Calculated properties

We ran r2SCAN+rVV10 on free-standing Al2O3(100) (θ parent phase, C2/m, thickness of 6 cation layers) (indices based on a 11.8 × 2.9 × 5.6 Å unit cell, 2×1 supercell, coverage of 5 H2O per 33 Å² on each side) (remark: the same calculation in HSE06 missed its lab check; some molecules are loosely bound and turn easily; sensitive to the arrangement of H; the k-mesh can miss a band edge) and found that its ionisation energy (from the bulk band edge, face with the higher vacuum level) is 4.77 eV and its ionisation energy (from the bulk band edge, face with the lower vacuum level) is 4.74 eV.

We ran scalar-relativistic r2SCAN on an isolated pair of neutral Rb and Cd atoms (lowest electronic state found, spin-unrestricted) and found that its net number of unpaired spins (3.5 Å apart) is 1.

When Au interstitial migration in HfZrO4 in Pc (an ordered alloy, path: the lowest for long-range travel along one line, charge +3) is calculated with GGA-PBEsol (remark: depends on the cell's size; a rival form or path lies close; not checked against measurements), the migration volume (positive if pressure raises the barrier) is -2.9 Å³, the slope of the migration barrier with tensile biaxial strain in the (001) plane is 191 meV/% and the slope of the migration barrier with tensile strain under uniaxial stress along [100] is 84 meV/%.

We ran RPA+rSE@PBEsol//r2SCAN+rVV10 on AlMe2Cl adsorbed on amorphous HfO2 with 6.7 OH per nm² (coverage 0.84 per nm², intact) (remark: not checked against measurements; one small patch, and a learned potential made the glass; counts from the monomer, though the vapour can be largely dimers) and found that its adsorption energy (negative if bound) is -2.05 eV.

We ran rev-vdW-DF2 on Ag substituting for one Rh atom at a depth of 1.2 Å in Rh(110) and found that its height of Ag above the clean surface's top atoms is -1.10 Å, its displacement of Ag from the lattice site is 0.10 Å, its distance from Ag to the nearest Rh is 2.68 Å, its Bader charge of Ag is 0.03 e and its largest displacement of a host atom is 0.11 Å.

When a CuInP2S6-type monolayer of CuInP2S6 in its polar form (the polar form is taken with its dipole pointing up, doped by two symmetric gates, carriers at 300 K, atoms held fixed) is calculated with DFT-LDA (remark: not checked against measurements; rough if the carriers fill a light pocket), the Fermi level minus the valence band maximum with 10×10¹³ holes per cm² is -97 meV, the Fermi level minus the valence band maximum with 3×10¹³ holes per cm² is -42 meV, the Fermi level minus the valence band maximum with 1×10¹³ holes per cm² is -2 meV, the Fermi level minus the conduction band minimum with 1×10¹³ electrons per cm² is 84 meV and the Fermi level minus the conduction band minimum with 3×10¹³ electrons per cm² is 226 meV.

When an O atom (bonded to 2 Ga and 1 Zn at 1.79 to 2.00 Å) in In-Ga-Zn oxide (amorphous, 2:1:1 metal atomic ratio) (quenched sample no. 7, free of defects) is calculated with HSE06 on r2SCAN geometries (remark: such values missed their lab check; a learned potential made the glass), the quadrupole coupling C_Q of ¹⁷O is 3.87 MHz.

When an O atom (bonded to 2 In and 2 Zn; 2.95 Å from the defect) at interstitial H (charge -1; as H on metal; nearest metals Zn at 1.7 Å, Zn at 1.7 Å, Ga at 2.6 Å, Zn at 2.7 Å and Ga at 3.0 Å) in amorphous In-Ga-Zn oxide (In:Ga:Zn = 1:3:6) is calculated with r²SCAN (remark: such values missed their lab check; a learned potential made the glass; usually not the lowest form at this charge), the quadrupole coupling C_Q of ¹⁷O is 2.59 MHz and the field-gradient asymmetry η is 0.54.

We ran HSE on the point defect C_N in ScAl7N8 in Cm (chemically ordered alloy, 4b position with a first shell of 3 Al and 1 Sc at a mean radius of 1.91 Å) (remark: not checked against measurements) and found that its zero phonon line (electron capture at charge 0) is 2.95 eV, its relaxation energy (electron capture at charge 0) is 0.78 eV, its mean phonon energy (electron capture at charge 0) is 73 meV, its lower bound on the Huang Rhys factor (electron capture at charge 0) is 10.6, its classical barrier to nonradiative capture (electron capture at charge 0) is 1.52 eV and its emission peak if radiative (electron capture at charge 0) is 2.17 eV.

When layered hexagonal GaN alloyed with Yb (8.33% of the cation sublattice), flat layers imposed (0 GPa, Ga44Yb4N48 quasirandom supercell, single configuration) is calculated with r2SCAN+rVV10, the volume per cation site is 22.90 Å³ and the c/a ratio is 1.397.

We ran HSE on Cl on P's site in zinc-blende GaP in F-43m and found that its distance from the Cl atom to its nearest neighbour, Ga (charge +2) is 2.60 Å, its displacement of the Cl atom from the lattice site (charge +2) is 0.07 Å, its distance from the Cl atom to its nearest neighbour, Ga (charge -2) is 2.25 Å and its displacement of the Cl atom from the lattice site (charge -2) is 1.39 Å.

We ran HSE06 on r2SCAN+rVV10 geometries on wurtzite GaN with Lu on 25% of the cation sites (stress-free, one quasi-random Ga36Lu12N48 cell, lowest unconstrained path found for polarization reversal in 48 formula units) (remark: not checked against measurements) and found that its switching barrier is 77.5 meV per formula unit.

We ran PBE0-D3(BJ)//ωB97X-D3(BJ) on the reactant complex of the gas-phase ligand exchange MoO2Cl2 + AlH3 → MoH(O)2Cl + AlH2Cl (singlet) (remark: not checked against measurements) and found that its enthalpy at 298 K relative to the separated reactants is -117.2 kJ/mol.

When Co in P63/mmc (under a constant hydrostatic pressure of 4 GPa, in tension along [2-1-10], other stresses relaxed, stress and strain counted from the hydrostatic state) is calculated with GGA-PBEsol, the strain enthalpy (at 1% tensile strain) is 1.0 meV/atom, the strain enthalpy (at 2.5% tensile strain) is 6.0 meV/atom, the strain enthalpy (at 5% tensile strain) is 21.1 meV/atom, the strain enthalpy (at 6.2% tensile strain) is 30.8 meV/atom, the strain enthalpy (at 7.5% tensile strain) is 41.4 meV/atom and the strain enthalpy (at 8.4% tensile strain) is 48.7 meV/atom.

When the reactant complex of the gas-phase ligand exchange Ni(CH2CHCH2)Cp + AlH3 → NiHCp + AlH2(CH2CHCH2) (singlet) is calculated with PBE0-D3(BJ)//ωB97X-D3(BJ) (remark: not checked against measurements), the enthalpy at 298 K relative to the separated reactants is -92.2 kJ/mol.

We ran transition-state theory on r2SCAN+rVV10 on the reaction O-H* + Hf(NMe2)4 → O-Hf(NMe2)3* + HNMe2 (first ligand exchange) on hydroxylated bixbyite In2O3(111) (3.4 bridging OH nm⁻²) (1.78 nm² slab cell) (remark: this method missed its lab check on barriers; a barrierless path may exist; a lower path may exist; the products lie above the transition state) and found that its log10 of the rate constant of crossing the barrier in s⁻¹ (from the adsorbed state, 100 °C) is 11.9 and its log10 of the rate constant of crossing the barrier in s⁻¹ (from the adsorbed state, 200 °C) is 12.1.

We ran LAK ΔSCF on r2SCAN geometries on an O atom (neighbours Zn at 1.96 Å (which has 4 O), Zn at 2.04 Å (5 O), In at 2.07 Å (5 O), Zn at 2.08 Å (4 O); 2.49 Å from the defect) at interstitial H (charge -1; as H on metal; nearest metals Ga at 1.5 Å, Ga at 2.3 Å, Zn at 2.5 Å, Zn at 3.0 Å and Ga at 3.1 Å) in In-Ga-Zn oxide (amorphous, 1:1:4 metal atomic ratio) (remark: not checked against measurements; a learned potential made the glass; usually not the lowest form at this charge; without the cell's charged background, about 0.2 eV higher per unit of positive charge) and found that its core-level O 1s binding-energy shift (relative to its element's mean in the defect-free film) is -0.68 eV.

We ran PBE0-D3(BJ)//ωB97X-D3(BJ) on the reaction CuCl(g) + Si2Cl6(g) → Cu(SiCl3)(g) + SiCl4(g) (remark: not checked against measurements) and found that its activation enthalpy at 298 K (from separated reactants, singlet path) is -13.9 kJ/mol.

When one Ga atom on free-standing monolayer h-BN with a four-atom hole (one N and its three neighbours) whose 6 rim atoms are replaced by O is calculated with RPBE on r2SCAN+rVV10 geometries (remark: not checked against measurements), the barrier to pass through the sheet from where it lands is 0.88 eV.

When the gas-phase reaction Si(CH3)3(OCH(CH2N(CH3)2)(CH3)) → CH3N(CH3)CH2C(CH3)O + SiH(CH3)3 is calculated with transition-state theory on r2SCAN-D4//PBE0-D3(BJ) with Lindemann falloff (remark: the same calculation in ωB97M-V missed its lab check on main-group rates), the log10 of the rate constant in s⁻¹ (300 °C, in 100 Pa of N2) is -12.1.

We ran RPBE//rev-vdW-DF2 on ZrAl3 (101) in I4/mmm (outer planes as cut: Al/Zr/Al/Zr at depths of 0.0/0.5/1.0/1.4 Å, axes: 4.0 × 4.0 × 17.3 Å) (remark: not checked against measurements) and found that its work function is 4.0 eV. In the lab, ZrAl3 (phase not stated) shows a work function of 3.31 eV (1400 K, approximate).

When the gas-phase reaction Sn(nPr)Cl3 → SnHCl3 + propene is calculated with transition-state theory on CCSD(T)//PBE0-D3(BJ) (remark: not checked against measurements), the log10 of the high-pressure rate constant in s⁻¹ (200 °C) is -19.8, the log10 of the high-pressure rate constant in s⁻¹ (300 °C) is -14.0 and the log10 of the high-pressure rate constant in s⁻¹ (400 °C) is -9.9.

When an antiparallel PtSe2/ZrS2 heterobilayer with AbC AcB stacking (PtSe2 on top) (stacking notation starts at the bottom, capitals mark anions, common in-plane lattice imposed on the layers) is calculated with DFT-LDA (remark: not checked against measurements), the valence band maximum relative to the vacuum above is -5.781 eV and the conduction band minimum relative to the vacuum above is -5.488 eV.

When the reaction MoH(EtCp)2* → Mo(EtCp)2* + H* on Mo(110) is calculated with harmonic transition-state theory on optB88-vdW//rev-vdW-DF2 (remark: the same calculation in rev-vdW-DF2 missed its lab check on barriers), the log10 of the forward rate constant in s⁻¹ (200 °C) is 12.5, the log10 of the forward rate constant in s⁻¹ (300 °C) is 12.6, the log10 of the forward rate constant in s⁻¹ (400 °C) is 12.7 and the log10 of the backward rate constant in s⁻¹ (300 °C, per site at unit coverages) is 10.4.

We ran r²SCAN on the point defect Tc_i in diamond cubic Si in Fd-3m (N↑ − N↓ equivalent to 1 μB at q = 0 and 2 μB at q = -1) (remark: such values missed their lab check) and found that its relaxation energy (charge 0, from the geometry of charge -1) is 0.02 eV, its Huang Rhys factor (charge 0, from the geometry of charge -1) is 0.54, its effective phonon energy (charge 0, along the 0/-1 configuration coordinate) is 29 meV, its relaxation energy (charge -1, from the geometry of charge 0) is 0.02 eV, its Huang Rhys factor (charge -1, from the geometry of charge 0) is 0.53 and its effective phonon energy (charge -1, along the 0/-1 configuration coordinate) is 29 meV.

We ran ωB97M-V//ωB97X-D3(BJ) on the gas-phase dissociation ZrCp2Me⁺ → ZrCpMe + Cp⁺ (remark: not checked against measurements) and found that its dissociation energy at 0 K is 7.38 eV.

We ran HISS on the N_O defect in a-In-Ga-Zn-O with a cation ratio of In:Ga:Zn = 10:1:1 (threefold O site in the pristine host, with Ga at 1.87 Å and In at 2.19 and 2.31 Å) (remark: a learned potential made the glass; not checked against measurements, and a related check on crystals missed; one site in one model) and found that its transition level below conduction band (+1/-1) is 0.74 eV and its transition level above valence band (+1/-1) is 2.24 eV.

We ran rev-vdW-DF2//r2SCAN+rVV10 on the reaction N-H* + Sn(NMe2)4 → N-Sn(NMe2)3* + HNMe2 (first ligand exchange) on β-Si3N4(0001) substrate with reactive-site densities of 6.0 NH2/nm² and 6.0 NH/nm² (1.50 nm² slab cell) (remark: r2SCAN+rVV10 missed its lab check on barriers; a higher saddle may lie on the way) and found that its activation barrier (from the adsorbed state) is 1.05 eV, its transition-state energy (relative to the separated reactants) is 0.26 eV and its reverse barrier (from the adsorbed products) is 0.35 eV.

When CaIrSn2 in Cmcm (DFT-r2SCAN optimised structure, a0 < c0 < b0) is calculated with HSE06 + Boltzmann transport with a constant relaxation time (remark: the same calculation in r2SCAN missed its lab check on Hall coefficients for a constant mean free path), the ordinary weak-field Hall coefficient at 295 K (negative if electron-like) (field along a) is 5.14 ×10⁻¹⁰ m³/C, the ordinary weak-field Hall coefficient at 295 K (negative if electron-like) (field along b) is 4.86 ×10⁻¹⁰ m³/C, the ordinary weak-field Hall coefficient at 295 K (negative if electron-like) (field along c) is 3.25 ×10⁻¹⁰ m³/C and the ordinary weak-field Hall coefficient at 295 K (negative if electron-like) (averaged over directions) is 4.42 ×10⁻¹⁰ m³/C.

When the reaction CH3NC(CH3)O* + O* → CH3NC(CH2)O* + OH* on the Ru(10-11) surface is calculated with harmonic transition-state theory on optB88-vdW//rev-vdW-DF2 (remark: the same calculation in rev-vdW-DF2 missed its lab check on barriers; the barrier may be too low, as DFT didn't follow the whole path), the log10 of the forward rate constant in s⁻¹ (200 °C, per site at unit coverages) is 1.2, the log10 of the forward rate constant in s⁻¹ (300 °C, per site at unit coverages) is 3.2, the log10 of the forward rate constant in s⁻¹ (400 °C, per site at unit coverages) is 4.6 and the log10 of the backward rate constant in s⁻¹ (300 °C, per site at unit coverages) is 6.1.

When the gas-phase dissociative ionization e⁻ + InMe2(NH2) → InMe2⁺ + NH2 + 2 e⁻ is calculated with PBE0-D3(BJ)//ωB97X-D3(BJ) (remark: not checked against measurements), the thermochemical threshold energy at 0 K is 8.95 eV.

When the gas-phase oxidative addition Pt(CH3)2(cod) + Si2H6 → Pt(SiH3)2(CH3)2(cod) (cod: 1,5-cyclooctadiene) is calculated with ωB97X-D3(BJ), the Hirshfeld charge on the Pt in the first reactant is 0.36 e, the Si-Si distance (reacting bond in the second reactant) is 2.33 Å, the Si-Si Mayer bond order (reacting bond in the second reactant) is 0.95 and the Hirshfeld charge on the Si at the reaction site in the second reactant is 0.2 e.